DFT results

| compound | system | method | remark | ΔE_mix vs. isostructural 2D TaS₂ and 2D PtS₂ [meV atom⁻¹] |
|---|---|---|---|---|
| TaPt3S8 | sheet | DFT-PBEsol | doubtful: it includes the strain energy of another functional's geometry | 105.5 |